Simulation summary

At the r²SCAN+rVV10 level, Cs2Ge3I8 (C2/m) shows an iodine 5p band centre (filled states only, valence band top at zero) of -1.61 eV.
According to r²SCAN+U, KLi2CeBr6 (R3) has a bromine 4p band centre (filled states only, valence band top at zero) of -2.20 eV.
According to DFT-r2SCAN, AgScSeS (R3m) has a sulfur 3p band centre (filled states only, valence band top at zero) of -2.94 eV.
According to DFT-r2SCAN, CdAl2SeS3 (P1) has a sulfur 3p band centre (filled states only, valence band top at zero) of -2.03 eV.